Computed values

HSE03 gives the (010) facet of tin sesquiselenide (Sn₂Se₃) (Pnma) (d_slab = 8.0 Å) (remark: doubtful: the cells may differ in a second way, such as a distortion that only some of them made, so their differences needn't come from the stated change) an ionization potential of 5.97 eV. hybrid DFT (HSE06) gives the (010) facet of IrAsTe (P2₁/c) (d_slab = 12.3 Å) an ionization potential of 5.06 eV. N12-SX gives an ultrathin sheet of Al₂Se₅ (C2/m) (1-layer-thick film) an ionization potential of 5.84 eV. hybrid DFT (HSE06) predicts that the (001) facet of BaScTe₃ (C2/m) (d_slab = 8.1 Å) has an ionization potential of 5.00 eV. HSE03 predicts that an ultrathin sheet of orthorhombic copper germanate (thickness of 2 layers) (remark: not the ground state) has an ionization potential of 7.92 eV. hybrid DFT (HSE06) gives the (101) facet of CoIn₂ (I4/mcm) (d_slab = 4.2 Å) an ionization potential of 4.14 eV. N12-SX gives the (112̄0) facet of ordered Cd₀.₅Zn₀.₅S₀.₇₅Te₀.₂₅ (R3m) (d_slab = 10.1 Å) an ionization potential of 5.62 eV. r2SCAN+D3(BJ) predicts that the (001) facet of Na₄UO₅ (I4/m) (d_slab = 4.6 Å) has an ionization potential of 4.43 eV. mBEEF gives the (100) surface of CoPTe (Pca21) (5.8 Å film) an ionization potential of 5.09 eV. r2SCAN+rVV10 gives an ultrathin sheet of FeWO₄Cl (P4/nmm) (thickness of 2 layers) (remark: not the ground state) an ionization potential of 8.43 eV. r2SCAN+rVV10 gives the (100) facet of ordered Cd₀.₂Hg₀.₄Zn₀.₄Se (Imm2) (d_slab = 6.2 Å) an ionization potential of 5.39 eV. DFT (r2SCAN) gives the (11-20) surface of SrPtTeO6 (P312) (10.5 Å film) an ionization potential of 6.06 eV.